{"compound": "Li5Se", "space_group": "P-62m", "method": "DFT-HSE06", "remark": "doubtful: it includes the strain energy of another functional's geometry", "formation enthalpy [eV/atom]": -0.48}